Relaxed structures from a DFT study of these cases:
- an O vacancy with added SH near the interface of amorphous SiO2 on amorphous InGaZnO4
- an O vacancy near the interface of amorphous SiO2 on amorphous InGaZnO4

They can include metastable forms and reference structures, such as a clean host or a free molecule. Learned potentials proposed many of the starting structures, and made any amorphous part.

A periodic cell (Ga20HIn20O149SSi35Zn20, charge +3, net moment 2 μB), relaxed in r2SCAN:
246
Lattice="11 0 0 0 11 0 0 0 26.3236" pbc="T T T"
Si 9.338 10.097 0.1
O 7.644 9.98 0.166
O 4.697 10.257 0.195
O 9.798 0.55 0.515
O 6.757 1.895 0.497
Zn 0.477 5.781 0.518
O 1.563 7.466 0.51
Zn 8.854 2.14 0.626
O 4.664 3.746 0.622
Ga 6.29 0.151 0.712
O 2.143 2.499 0.716
O 2.016 10.386 0.792
In 5.429 5.8 0.911
O 9.573 5.995 0.988
O 6.673 7.469 1.158
O 10.017 9.036 1.158
Ga 0.922 8.775 1.823
Zn 3.012 3.892 1.917
In 8.665 7.563 1.87
In 1.839 1.015 2.148
O 9.073 3.239 2.196
O 1.087 4.758 2.169
Zn 4.553 9.448 2.507
O 6.038 10.833 2.483
O 4.281 5.462 2.653
Ga 10.715 3.657 2.846
O 2.703 8.505 2.796
O 10.966 7.527 3.069
O 0.703 10.286 3.136
O 6.012 2.915 3.167
O 3.473 10.983 3.26
O 0.507 2.09 3.385
O 3.167 2.596 3.411
Zn 7.851 2.53 3.459
O 8.174 8.634 3.626
Ga 5.528 4.578 3.747
Zn 3.658 7.045 3.679
Zn 0.832 5.955 3.809
Zn 7.382 10.356 3.812
In 4.984 1.278 3.93
O 6.989 5.714 3.854
O 5.146 8.286 4.14
Ga 2.241 9.883 4.109
O 8.56 0.864 4.212
O 10.371 4.601 4.469
In 10.644 0.642 4.636
Zn 6.826 7.519 4.749
In 9.999 8.245 4.762
O 2.4 6.224 4.93
Ga 2.493 2.272 5.095
O 6.145 10.987 5.225
In 8.413 5.023 5.279
O 1.75 0.602 5.39
O 4.766 4.679 5.425
O 7.319 3.237 5.554
O 8.499 7.071 5.691
O 2.682 9.061 5.663
Zn 4.988 9.439 5.838
O 10.58 9.892 5.782
O 4.205 1.979 5.87
O 0.18 7.055 6.137
O 1.833 3.621 6.232
Ga 3.13 5.002 6.228
In 7.917 1.276 6.295
O 10.104 1.904 6.289
Zn 10.839 3.711 6.274
Ga 1.933 7.565 6.449
Ga 5.644 3.567 6.662
O 6.178 8.036 6.76
O 9.416 4.896 7.216
In 1.961 10.533 7.222
O 3.177 6.467 7.384
O 6.119 1.876 7.497
O 4.223 10.234 7.492
O 8.104 10.532 7.462
Ga 4.45 1.065 7.561
O 6.521 4.998 7.613
Ga 10.124 6.639 7.607
Zn 9.974 9.878 7.626
Zn 5.291 6.63 7.85
Ga 7.483 8.811 7.822
O 3.983 3.969 7.878
O 1.599 8.627 8.122
O 9.192 8.116 8.221
O 2.718 1.324 8.257
Zn 10.351 1.708 8.298
O 8.481 2.328 8.393
O 0.286 0.012 8.465
Ga 2.389 3.12 8.461
Ga 7.966 4.157 8.49
O 0.547 3.269 8.734
O 0.462 6.103 8.815
Ga 6.808 1.496 9.23
O 4.418 7.696 9.344
In 2.316 7.027 9.39
O 6.803 9.061 9.538
O 5.028 0.806 9.601
In 4.758 9.719 9.597
O 6.596 3.331 9.839
Zn 4.852 4.246 9.818
Ga 10.84 4.638 9.753
O 8.992 4.939 9.858
Zn 0.891 9.669 9.925
O 3.111 3.206 10.271
O 6.366 6.025 10.54
O 2.87 10.151 10.644
O 7.673 0.705 10.658
O 3.552 5.737 10.704
In 3.116 1.205 10.78
O 10.251 10.252 10.843
In 8.283 9.641 10.855
O 1.365 8.065 11.012
Ga 4.936 6.998 11.054
Ga 8.042 5.859 11.214
O 9.872 2.511 11.365
In 7.839 2.672 11.45
O 0.552 4.994 11.422
Ga 10.55 0.843 11.721
Zn 2.435 4.447 11.685
O 8.966 7.369 11.692
O 1.282 1.389 11.852
O 4.821 8.618 11.996
In 0.143 7.01 12.351
O 8.191 4.503 12.504
O 6.101 2.517 12.601
In 2.721 9.092 12.623
Zn 10.426 3.913 12.691
O 3.741 1.111 12.844
O 7.505 9.626 12.815
S 5.015 5.484 13.259
O 2.075 7.202 13.347
O 9.889 0.154 13.401
Si 5.125 1.591 13.509
O 2.578 3.673 13.455
Zn 8.506 8.05 13.54
Ga 5.755 9.279 13.567
O 10.384 8.515 13.692
Zn 7.904 0.292 13.827
O 10.38 5.62 13.75
O 1.356 10.332 13.779
In 1.789 1.592 13.897
O 5.93 0.266 13.97
In 6.973 3.89 14.14
O 10.896 2.685 14.174
Si 10.806 9.998 14.154
O 8.225 2.165 14.293
H 2.163 7.023 14.291
Si 3.789 4.114 14.415
O 6.728 7.849 14.459
O 4.083 9.26 14.481
O 4.797 2.801 14.662
Si 9.596 2.579 15.121
Si 9.874 5.553 15.269
O 6.409 5.325 15.45
O 9.127 4.109 15.525
O 8.713 6.686 15.5
O 3.396 5.056 15.652
Si 7.069 6.783 15.658
O 10.404 10.131 15.72
O 2.36 1.839 15.83
Si 4.057 9.564 16.105
O 0.13 5.662 16.24
O 9.806 1.604 16.372
O 5.422 10.369 16.418
O 7.944 10.778 16.492
O 2.742 10.362 16.562
Si 9.541 0.037 16.741
O 4.16 8.21 16.968
Si 2.507 0.887 17.118
O 6.63 7.315 17.097
Si 6.551 0.059 17.32
Si 3.572 4.891 17.276
O 6.282 1.654 17.445
O 4.435 3.559 17.357
Si 0.574 5.469 17.777
O 2.064 4.834 17.851
Si 5.213 7.399 17.898
O 1.209 0.98 18.067
O 3.777 1.211 18.098
O 4.457 5.988 18.056
Si 4.968 2.298 18.172
O 9.949 10.721 18.253
O 0.577 6.972 18.363
O 10.518 4.519 18.548
O 6.563 10.452 18.812
Si 10.981 0.695 19.065
O 5.669 8.039 19.314
O 10.105 2.022 19.359
O 2.623 8.108 19.639
O 5.374 2.811 19.651
Si 10.321 3.541 19.83
Si 1.182 7.379 19.793
Si 5.883 9.533 19.955
O 0.495 0.017 20.42
O 3.143 3.96 20.431
O 4.371 9.935 20.392
O 1.397 6.021 20.63
O 0.19 8.394 20.561
O 0.654 3.525 20.725
O 9.07 4.056 20.739
Si 4.697 3.74 20.787
O 5.313 5.24 20.929
Si 3.368 8.783 20.924
Si 1.81 4.549 21.118
O 6.742 9.653 21.307
Si 0.674 9.725 21.365
O 4.101 7.584 21.748
O 2.222 9.505 21.809
Si 5.072 6.339 22.1
O 4.85 2.976 22.197
Si 8.786 3.918 22.323
O 6.536 6.921 22.424
O 7.466 3.04 22.594
O 1.992 4.657 22.712
O 10.81 9.909 22.693
O 6.052 0.783 22.835
Si 6.729 10.315 22.805
O 8.954 8.025 22.877
O 10.123 3.335 23.02
Si 6.065 2.368 23.064
O 8.578 5.375 23.082
Si 7.904 6.865 23.238
O 8.297 10.574 23.154
O 4.439 5.542 23.394
Si 9.453 9.488 23.414
Si 2.981 5.014 23.919
O 6.02 9.361 23.883
O 5.766 2.749 24.611
Si 10.582 3.38 24.573
O 0.764 2.306 24.799
O 3.017 3.655 24.818
O 2.391 6.287 24.753
O 7.615 6.92 24.849
O 9.755 9.465 24.997
O 10.916 4.883 25.149
O 2.847 9.051 25.076
O 3.008 0.88 25.159
Si 2.264 2.335 25.419
O 9.161 3.127 25.362
In 8.725 5.233 25.614
In 6.219 8.415 25.638
Si 2.773 7.54 25.706
Si 3.125 10.429 25.912
Si 5.963 3.185 26.145
O 4.326 7.275 26.205
O 6.889 4.534 26.308

A periodic cell (Ga20HIn20O149SSi35Zn20, charge +1), relaxed in r2SCAN:
246
Lattice="11 0 0 0 11 0 0 0 26.3236" pbc="T T T"
O 6.887 4.548 0.003
Si 9.337 10.087 0.124
O 4.743 10.28 0.093
O 7.644 9.978 0.181
O 6.727 1.895 0.405
O 9.789 0.554 0.477
O 1.56 7.473 0.513
Zn 8.845 2.142 0.606
O 4.647 3.761 0.577
Zn 0.473 5.782 0.57
Ga 6.287 0.159 0.714
O 2.157 2.495 0.715
O 2.079 10.41 0.795
In 5.422 5.804 0.936
O 9.571 6.014 1.008
O 6.66 7.475 1.177
O 10.011 9.036 1.189
Zn 3.014 3.88 1.945
In 8.656 7.562 1.912
Ga 0.925 8.735 1.878
In 1.885 1.004 2.172
O 9.059 3.242 2.172
O 1.085 4.739 2.183
O 6.063 10.799 2.479
Zn 4.616 9.39 2.646
O 4.309 5.422 2.676
Ga 10.7 3.631 2.848
O 2.712 8.467 2.812
O 6.013 2.869 3.145
O 10.97 7.491 3.085
O 0.732 10.263 3.125
O 0.481 2.049 3.339
O 3.511 10.939 3.291
O 3.162 2.544 3.404
Zn 7.866 2.504 3.454
Zn 3.673 7.009 3.721
O 8.175 8.553 3.682
Ga 5.562 4.53 3.776
Zn 7.409 10.295 3.834
O 7.024 5.652 3.903
Zn 0.823 5.92 3.865
In 5.032 1.224 3.958
Ga 2.254 9.853 4.124
O 8.566 0.834 4.199
O 5.141 8.245 4.221
O 10.364 4.559 4.479
In 10.646 0.617 4.625
Zn 6.835 7.424 4.847
In 9.976 8.186 4.789
O 2.423 6.165 4.923
Ga 2.538 2.235 5.116
O 6.169 10.918 5.249
O 1.758 0.574 5.364
O 4.771 4.609 5.441
In 8.41 4.962 5.359
O 7.299 3.167 5.549
O 2.647 9.028 5.686
O 10.586 9.858 5.761
O 4.249 1.922 5.867
O 8.603 6.979 5.874
Zn 5.037 9.338 5.909
O 0.201 7.021 6.115
O 1.859 3.58 6.221
In 7.923 1.238 6.301
O 10.114 1.871 6.279
Zn 10.874 3.667 6.282
Ga 3.151 4.979 6.263
Ga 1.919 7.525 6.465
Ga 5.642 3.509 6.691
O 6.206 7.947 6.898
In 1.96 10.501 7.209
O 9.455 4.778 7.27
O 3.041 6.398 7.416
Ga 10 6.637 7.499
O 4.25 10.167 7.509
O 8.138 10.514 7.455
Ga 4.477 0.995 7.571
O 6.125 1.821 7.553
O 6.601 4.896 7.623
Zn 10.007 9.854 7.612
Ga 7.514 8.822 7.841
O 3.997 3.886 7.895
O 2.735 1.262 8.174
O 1.604 8.63 8.169
Zn 10.365 1.679 8.3
Zn 5.721 6.593 8.301
O 9.213 8.142 8.301
O 0.295 0 8.45
O 8.486 2.221 8.401
Ga 2.406 3.024 8.482
Ga 7.986 4.026 8.54
O 0.576 3.246 8.739
O 0.344 6.163 8.789
Ga 6.821 1.429 9.302
In 2.284 6.94 9.345
O 4.383 7.644 9.459
O 6.824 9.056 9.556
In 4.756 9.645 9.601
O 5.025 0.727 9.653
Ga 10.802 4.66 9.659
Zn 4.835 4.089 9.809
O 6.611 3.262 9.889
O 8.965 4.816 9.914
Zn 0.924 9.621 9.896
O 3.136 3.032 10.289
O 6.377 6.115 10.319
O 3.469 5.571 10.509
O 7.713 0.624 10.699
O 2.848 10.109 10.668
In 8.398 9.579 10.793
O 10.361 10.235 10.888
In 3.218 1.11 10.989
Ga 4.839 6.779 11.146
O 1.381 7.954 11.06
Ga 7.957 5.751 11.21
O 0.529 4.923 11.346
O 9.815 2.418 11.424
In 7.772 2.57 11.632
Zn 2.405 4.316 11.57
O 8.995 7.205 11.671
Ga 10.63 0.817 11.823
O 1.332 1.487 11.982
O 4.72 8.534 12.096
In 0.14 6.854 12.337
O 5.891 2.262 12.432
In 2.626 8.924 12.54
Zn 10.453 3.829 12.62
O 7.861 4.473 12.564
O 7.646 9.447 12.742
O 3.661 1.051 13.094
S 4.931 5.592 13.127
O 9.962 0.03 13.439
Ga 5.892 9.088 13.448
O 2.337 4.142 13.53
O 2.187 6.858 13.451
Zn 8.573 7.864 13.523
Si 5.18 1.383 13.6
Zn 7.94 0.171 13.715
O 10.294 5.487 13.705
O 10.441 8.36 13.69
O 1.424 10.089 13.78
O 5.93 10.93 13.793
In 1.902 1.982 13.974
Si 2.997 5.56 14.028
O 8.198 2.079 14.137
O 10.859 2.646 14.13
In 6.541 3.813 14.217
Si 10.872 9.846 14.16
O 6.782 7.761 14.464
O 4.097 8.947 14.81
O 5.262 2.323 14.887
H 3.881 8.004 14.912
Si 9.524 2.504 15.027
Si 9.839 5.43 15.249
O 8.758 6.633 15.522
O 9.118 4 15.55
O 6.51 5.246 15.646
O 3.31 5.694 15.619
Si 7.108 6.704 15.695
O 10.402 9.987 15.722
O 2.16 1.98 15.948
O 0.14 5.586 16.175
O 9.801 1.511 16.262
Si 4.086 9.67 16.36
O 5.401 10.567 16.38
O 7.938 10.754 16.522
O 2.75 10.497 16.613
Si 9.552 10.967 16.688
O 4.432 3.715 17.042
Si 3.604 5.082 17.109
O 6.659 7.412 17.075
Si 2.479 1.027 17.175
Si 6.567 0.161 17.323
O 4.241 8.456 17.375
O 6.354 1.758 17.474
Si 0.616 5.457 17.705
O 2.133 4.887 17.774
O 3.805 1.422 18.036
Si 4.991 2.52 17.965
O 4.521 6.053 18.037
Si 5.338 7.437 18.011
O 1.262 1.012 18.23
O 9.986 10.719 18.213
O 0.581 6.961 18.313
O 10.593 4.502 18.518
O 6.514 10.472 18.784
Si 10.938 0.712 19.081
O 10.045 2.038 19.333
O 5.36 3.118 19.426
O 5.865 7.993 19.441
O 2.61 8.031 19.664
Si 10.343 3.547 19.801
Si 1.141 7.355 19.767
Si 5.923 9.547 19.97
O 4.376 9.883 20.333
O 3.135 4.053 20.446
O 0.344 0.041 20.479
O 0.17 8.41 20.511
O 1.267 5.999 20.626
O 0.676 3.467 20.702
Si 4.711 3.857 20.692
O 9.124 4.12 20.72
O 5.31 5.351 20.909
Si 3.347 8.778 20.907
Si 1.77 4.555 21.122
O 6.76 9.764 21.317
Si 0.635 9.726 21.353
O 2.204 9.561 21.736
O 4.062 7.627 21.806
O 4.947 2.985 22.03
Si 5.045 6.383 22.125
Si 8.824 3.969 22.303
O 7.525 3.054 22.545
O 6.497 6.962 22.483
O 1.938 4.684 22.715
O 10.84 9.836 22.731
Si 6.771 10.371 22.836
O 6.084 0.833 22.896
O 8.919 8.051 22.877
Si 6.102 2.432 23.01
O 10.159 3.402 23.013
O 8.566 5.412 23.056
O 8.348 10.618 23.161
Si 7.883 6.887 23.265
O 4.403 5.523 23.368
Si 9.458 9.486 23.442
Si 2.944 5.026 23.916
O 6.087 9.379 23.887
O 5.766 2.892 24.529
Si 10.577 3.41 24.582
O 2.382 6.313 24.741
O 0.744 2.317 24.809
O 2.987 3.66 24.797
O 7.617 6.928 24.875
O 9.743 9.432 25.022
O 3 0.894 25.125
O 2.847 9.06 25.069
O 10.919 4.898 25.181
O 9.139 3.146 25.331
Si 2.251 2.338 25.423
In 8.725 5.244 25.653
Si 2.768 7.555 25.711
In 6.205 8.443 25.667
Si 3.15 10.448 25.896
Si 5.949 3.215 26.1
O 4.322 7.274 26.199

A periodic cell (Ga20HIn20O149SSi35Zn20, charge +1), relaxed in r2SCAN:
246
Lattice="11 0 0 0 11 0 0 0 26.3236" pbc="T T T"
O 6.867 4.56 0.037
Si 9.304 10.094 0.109
O 4.715 10.304 0.076
O 7.612 9.985 0.176
O 9.76 0.567 0.427
O 6.698 1.911 0.417
Zn 0.456 5.811 0.523
O 1.532 7.508 0.514
Zn 8.83 2.156 0.584
O 4.612 3.787 0.567
Ga 6.258 0.171 0.702
O 2.137 2.514 0.693
O 2.066 10.426 0.801
In 5.384 5.822 0.933
O 9.557 6.057 0.97
O 6.612 7.498 1.171
O 9.982 9.069 1.198
Zn 2.998 3.889 1.935
In 8.614 7.58 1.875
Ga 0.908 8.763 1.874
O 9.048 3.318 2.103
O 1.087 4.776 2.14
In 1.9 1.029 2.163
O 6.044 10.801 2.469
O 4.286 5.446 2.687
Zn 4.61 9.395 2.661
Ga 10.69 3.674 2.793
O 2.713 8.485 2.824
O 5.968 2.904 3.119
O 10.978 7.523 3.087
O 0.718 10.272 3.136
O 0.445 2.073 3.252
O 3.514 10.949 3.316
O 3.133 2.538 3.388
Zn 7.841 2.61 3.389
O 8.137 8.554 3.641
Zn 3.661 7.024 3.738
Ga 5.546 4.56 3.781
Zn 0.848 5.946 3.812
Zn 7.469 10.336 3.761
O 7.007 5.682 3.901
In 5.051 1.233 3.955
O 8.546 0.928 4.088
Ga 2.247 9.873 4.128
O 5.12 8.265 4.264
O 10.369 4.617 4.422
In 10.622 0.666 4.549
Zn 6.838 7.451 4.835
In 9.949 8.222 4.758
O 2.407 6.18 4.95
Ga 2.537 2.212 5.118
O 6.26 10.934 5.229
O 1.694 0.57 5.364
In 8.424 5.001 5.353
O 7.332 3.214 5.464
O 4.762 4.613 5.455
O 2.529 9.057 5.713
O 10.089 10.008 5.694
O 4.236 1.875 5.842
O 8.6 7.006 5.869
Zn 5.12 9.387 5.906
O 0.179 7.176 6.149
In 7.951 1.259 6.202
O 10.123 1.929 6.205
O 1.852 3.592 6.156
Zn 10.892 3.724 6.2
Ga 3.144 4.952 6.305
Ga 1.935 7.495 6.439
Ga 5.699 3.54 6.666
O 6.245 7.998 6.939
O 9.521 4.824 7.248
In 2.004 10.533 7.244
O 6.195 1.885 7.442
O 3.005 6.391 7.444
Ga 9.982 6.705 7.494
O 4.266 10.169 7.464
Ga 4.552 1.013 7.586
O 6.667 4.91 7.585
Zn 9.892 10.021 7.594
O 7.93 10.714 7.737
O 4.016 3.874 7.917
Ga 7.499 8.89 7.93
O 2.785 1.265 8.165
Zn 10.47 1.775 8.223
O 8.592 2.246 8.338
Zn 5.779 6.587 8.285
O 9.228 8.259 8.269
O 1.67 8.707 8.289
O 0.278 0.036 8.398
Ga 8.012 4.007 8.547
Ga 2.481 2.989 8.613
O 0.663 3.3 8.792
O 0.314 6.281 8.825
Ga 7.057 1.24 9.114
In 2.29 6.987 9.391
O 5.18 0.707 9.475
O 4.422 7.616 9.485
Ga 10.831 4.73 9.642
In 4.819 9.639 9.553
O 6.832 8.926 9.658
O 6.712 3.156 9.813
Zn 4.946 3.936 9.802
Zn 0.703 9.47 9.833
O 8.993 4.862 9.876
O 6.364 5.938 10.26
O 3.262 2.966 10.37
O 3.361 5.535 10.491
O 7.758 0.547 10.685
In 8.384 9.514 10.91
O 10.342 10.232 10.894
Ga 4.824 6.588 11.052
O 1.457 8.073 11.142
O 3.441 10.079 11.108
In 3.553 1.12 11.234
Ga 7.969 5.731 11.186
O 9.761 2.393 11.439
O 0.503 4.949 11.361
In 7.659 2.459 11.618
Zn 2.364 4.241 11.583
O 8.935 7.23 11.668
Ga 10.686 0.84 11.792
O 1.417 1.447 11.979
O 5.647 2.04 12.181
In 0.216 6.887 12.372
O 4.89 8.095 12.407
O 7.882 4.41 12.512
Zn 10.327 3.867 12.582
In 2.74 8.941 12.807
O 7.604 9.454 12.845
S 4.91 5.306 13.045
H 4.919 7.351 13.072
O 9.986 0.064 13.423
O 3.649 1.062 13.394
O 2.223 6.806 13.441
O 2.27 4.111 13.538
Zn 8.543 7.851 13.549
Si 5.205 1.468 13.648
Zn 8.017 0.184 13.734
O 10.217 5.551 13.695
O 10.415 8.377 13.677
Ga 5.883 9.238 13.75
O 6.055 0.086 13.893
O 1.393 10.116 13.868
In 1.84 1.965 14.027
Si 2.993 5.491 14.041
O 8.206 2.115 14.086
O 10.84 2.719 14.119
Si 10.842 9.861 14.175
In 6.787 3.961 14.349
O 6.802 7.795 14.577
O 4.129 9.188 14.591
O 5.436 2.529 14.801
Si 9.515 2.522 15.001
Si 9.832 5.459 15.257
O 9.043 4.03 15.498
O 3.312 5.616 15.611
O 8.785 6.659 15.627
O 10.305 9.986 15.716
O 6.491 5.349 15.758
Si 7.14 6.784 15.829
O 2.092 2.001 16.011
O 9.765 1.527 16.235
O 0.156 5.522 16.151
Si 4.044 9.665 16.169
O 5.364 10.564 16.388
O 7.891 10.777 16.534
O 2.727 10.493 16.568
Si 9.498 10.986 16.693
O 4.42 3.704 17.076
Si 3.6 5.074 17.117
Si 2.457 0.992 17.184
O 6.692 7.484 17.202
O 4.204 8.408 17.157
Si 6.51 0.168 17.327
O 6.317 1.77 17.469
Si 0.617 5.456 17.695
O 2.127 4.889 17.791
O 3.781 1.4 18.048
Si 4.958 2.506 17.997
O 4.502 6.07 18.028
Si 5.257 7.491 17.973
O 9.94 10.741 18.212
O 1.259 0.94 18.267
O 0.574 6.976 18.265
O 10.563 4.533 18.507
O 6.468 10.513 18.804
Si 10.908 0.713 19.087
O 10.04 2.063 19.302
O 5.68 8.069 19.431
O 5.332 3.09 19.463
O 2.583 8.105 19.621
Si 1.129 7.389 19.718
Si 10.31 3.571 19.785
Si 5.838 9.604 19.977
O 4.309 9.976 20.386
O 0.252 0.052 20.507
O 3.097 4.029 20.458
O 0.132 8.417 20.47
O 1.289 6.035 20.576
O 0.631 3.514 20.7
Si 4.673 3.855 20.708
O 9.076 4.123 20.697
O 5.253 5.359 20.901
Si 3.298 8.823 20.896
Si 1.742 4.587 21.107
Si 0.572 9.721 21.345
O 6.704 9.777 21.316
O 2.137 9.565 21.737
O 4.005 7.652 21.782
O 4.909 3.006 22.061
Si 4.987 6.409 22.102
Si 8.782 3.968 22.281
O 7.497 3.035 22.526
O 6.444 6.978 22.459
O 1.888 4.738 22.701
O 10.786 9.803 22.73
Si 6.719 10.375 22.837
O 6.041 0.84 22.921
O 8.864 8.036 22.87
Si 6.073 2.439 23.02
O 10.124 3.416 22.988
O 8.502 5.405 23.04
Si 7.821 6.879 23.25
O 8.298 10.604 23.171
O 4.353 5.562 23.36
Si 9.404 9.466 23.441
Si 2.899 5.053 23.905
O 6.027 9.379 23.88
O 5.76 2.919 24.538
Si 10.54 3.423 24.557
O 0.709 2.334 24.793
O 2.952 3.674 24.767
O 2.337 6.324 24.758
O 7.552 6.916 24.861
O 9.695 9.401 25.021
O 2.961 0.908 25.109
O 2.814 9.08 25.062
O 10.88 4.911 25.157
O 9.1 3.159 25.302
Si 2.217 2.356 25.401
In 8.689 5.25 25.641
Si 2.735 7.577 25.707
In 6.163 8.452 25.655
Si 3.123 10.467 25.885
Si 5.926 3.234 26.111
O 4.286 7.291 26.194

A periodic cell (Ga20HIn20O149SSi35Zn20, charge +1), relaxed in r2SCAN:
246
Lattice="11 0 0 0 11 0 0 0 26.3236" pbc="T T T"
O 6.879 4.566 0.002
Si 9.324 10.103 0.111
O 4.756 10.313 0.056
O 7.631 9.992 0.183
O 9.778 0.574 0.44
O 6.728 1.914 0.426
O 1.553 7.504 0.522
Zn 8.851 2.167 0.601
O 4.644 3.777 0.589
Zn 0.466 5.806 0.556
Ga 6.281 0.176 0.727
O 2.166 2.528 0.73
O 2.111 10.447 0.829
In 5.403 5.824 0.928
O 9.565 6.053 0.98
O 6.643 7.494 1.15
O 10.006 9.067 1.188
In 8.636 7.585 1.885
Ga 0.918 8.751 1.895
Zn 3.009 3.902 1.975
In 1.918 1.034 2.198
O 9.06 3.29 2.151
O 1.082 4.768 2.175
O 6.048 10.798 2.491
O 4.304 5.442 2.685
Zn 4.625 9.396 2.705
Ga 10.703 3.651 2.838
O 2.727 8.483 2.832
O 5.984 2.871 3.147
O 10.967 7.522 3.098
O 0.73 10.261 3.168
O 0.464 2.053 3.309
O 3.142 2.553 3.445
Zn 7.855 2.567 3.432
O 3.522 10.954 3.36
O 8.144 8.549 3.653
Ga 5.557 4.538 3.779
Zn 3.669 7.018 3.752
Zn 7.461 10.321 3.796
O 7.014 5.658 3.912
Zn 0.817 5.946 3.858
In 5.061 1.225 4.018
O 8.56 0.893 4.142
Ga 2.26 9.854 4.149
O 5.132 8.252 4.292
O 10.38 4.579 4.472
In 10.634 0.641 4.611
In 9.942 8.223 4.784
O 2.409 6.162 4.936
Zn 6.848 7.435 4.86
Ga 2.546 2.199 5.163
O 6.26 10.912 5.272
O 1.703 0.564 5.427
O 4.768 4.577 5.446
In 8.411 4.962 5.373
O 7.321 3.168 5.516
O 2.576 9.039 5.721
O 10.119 9.982 5.774
O 4.231 1.854 5.917
O 8.599 6.972 5.862
Zn 5.104 9.364 5.964
O 0.176 7.115 6.122
In 7.952 1.222 6.262
O 10.119 1.906 6.258
O 1.883 3.561 6.272
Zn 10.891 3.702 6.263
Ga 3.155 4.98 6.26
Ga 1.901 7.529 6.507
Ga 5.673 3.513 6.709
O 6.263 8.004 6.964
O 9.496 4.795 7.268
In 2.045 10.517 7.286
O 2.989 6.368 7.437
O 6.191 1.848 7.513
Ga 9.97 6.677 7.486
O 4.257 10.165 7.53
O 6.659 4.91 7.589
Ga 4.559 0.988 7.679
Zn 9.957 9.939 7.698
O 7.94 10.707 7.829
O 4.061 3.91 7.917
Ga 7.486 8.884 8.007
O 1.614 8.649 8.214
O 2.796 1.28 8.302
Zn 10.459 1.733 8.268
Zn 5.735 6.568 8.274
O 9.205 8.21 8.274
O 8.588 2.223 8.414
O 0.324 0.024 8.455
Ga 2.46 3.076 8.481
Ga 7.985 3.989 8.56
O 0.631 3.293 8.765
O 0.314 6.237 8.801
Ga 7.063 1.177 9.172
In 2.278 6.965 9.377
O 4.408 7.612 9.398
O 5.162 0.666 9.597
Ga 10.794 4.708 9.633
O 6.837 8.93 9.743
In 4.779 9.607 9.713
O 6.674 3.163 9.814
Zn 4.927 4.028 9.856
O 8.957 4.877 9.882
Zn 0.931 9.613 9.956
O 3.187 3.077 10.306
O 6.31 5.959 10.329
O 3.4 5.619 10.579
O 2.869 10.105 10.702
O 7.724 0.528 10.802
In 3.118 1.119 10.886
O 10.323 10.203 10.883
In 8.375 9.474 11.034
Ga 4.818 6.773 11.11
O 1.426 7.996 11.121
Ga 7.936 5.738 11.201
O 9.739 2.423 11.387
O 0.467 4.938 11.35
In 7.694 2.527 11.569
Zn 2.343 4.312 11.568
O 8.911 7.237 11.707
Ga 10.551 0.823 11.771
O 1.254 1.504 11.904
O 4.772 8.525 11.98
In 0.186 6.873 12.344
O 5.819 2.5 12.417
Zn 10.28 3.871 12.579
O 7.934 4.453 12.558
In 2.687 8.928 12.7
O 3.61 1.144 12.983
S 4.915 5.566 13.136
O 7.589 9.315 13.053
O 9.876 0.04 13.407
Ga 5.728 9.247 13.447
O 5.96 0.109 13.517
Si 5.106 1.506 13.501
O 2.325 4.146 13.519
O 2.157 6.848 13.468
Zn 8.599 7.755 13.629
O 10.282 5.542 13.705
O 10.448 8.384 13.673
O 1.365 10.193 13.743
Zn 7.909 0.191 13.854
In 1.836 1.962 13.917
O 10.809 2.686 14.079
Si 2.955 5.559 14.057
H 5.819 6.839 14.07
Si 10.832 9.889 14.131
O 8.161 2.128 14.224
In 6.563 3.76 14.217
O 4.117 9.194 14.477
O 6.461 7.493 14.562
O 5.176 2.339 14.856
Si 9.528 2.546 15.046
Si 9.86 5.467 15.246
O 8.705 6.663 15.446
O 9.17 4.046 15.597
O 3.266 5.645 15.633
O 6.563 5.086 15.749
O 10.372 10.012 15.699
Si 7.09 6.557 15.83
O 2.109 1.932 15.896
Si 4.115 9.658 16.06
O 0.121 5.704 16.191
O 5.442 10.57 16.221
O 9.838 1.542 16.263
O 7.932 10.813 16.445
O 2.792 10.452 16.495
Si 9.546 0.001 16.673
O 4.329 8.408 17.048
Si 2.48 0.951 17.091
O 4.374 3.725 17.085
Si 3.544 5.086 17.133
Si 6.528 0.189 17.231
O 6.727 7.29 17.197
O 6.319 1.783 17.412
Si 0.579 5.517 17.725
O 2.072 4.899 17.799
Si 5.28 7.465 17.946
O 3.791 1.378 17.968
Si 4.95 2.503 17.953
O 4.443 6.094 18.038
O 1.274 0.886 18.166
O 9.935 10.735 18.205
O 0.567 7.019 18.328
O 10.527 4.576 18.516
O 6.468 10.503 18.696
Si 10.948 0.702 19.045
O 10.108 2.068 19.265
O 5.327 3.063 19.432
O 5.722 8.084 19.375
O 2.608 8.14 19.62
Si 10.323 3.575 19.776
Si 1.165 7.412 19.765
Si 5.871 9.625 19.914
O 4.348 9.994 20.343
O 0.324 0.058 20.466
O 3.116 4.01 20.451
O 0.174 8.427 20.536
O 1.361 6.055 20.606
O 0.644 3.545 20.689
Si 4.696 3.843 20.686
O 9.082 4.081 20.705
O 5.265 5.355 20.871
Si 3.345 8.851 20.889
Si 1.775 4.588 21.113
O 6.743 9.809 21.25
Si 0.627 9.756 21.361
O 2.196 9.6 21.745
O 4.065 7.673 21.754
O 4.951 3.009 22.044
Si 5.025 6.41 22.077
Si 8.813 3.963 22.297
O 6.495 6.961 22.416
O 7.525 3.042 22.57
O 1.923 4.712 22.709
O 10.827 9.863 22.737
Si 6.753 10.376 22.791
O 6.062 0.835 22.894
O 8.909 8.055 22.854
Si 6.094 2.433 23.023
O 10.157 3.417 23.006
O 8.553 5.418 23.027
O 8.33 10.62 23.121
Si 7.864 6.893 23.229
O 4.379 5.574 23.337
Si 9.438 9.492 23.426
O 6.084 9.358 23.83
Si 2.929 5.069 23.907
O 5.756 2.888 24.544
Si 10.574 3.441 24.576
O 2.364 6.357 24.732
O 0.746 2.359 24.823
O 2.981 3.71 24.802
O 7.581 6.933 24.837
O 9.704 9.43 25.009
O 2.993 0.934 25.136
O 2.828 9.102 25.081
O 10.909 4.935 25.164
O 9.136 3.176 25.326
Si 2.252 2.383 25.435
In 8.708 5.271 25.634
In 6.188 8.469 25.639
Si 2.753 7.591 25.711
Si 3.154 10.488 25.902
Si 5.946 3.228 26.112
O 4.307 7.3 26.19
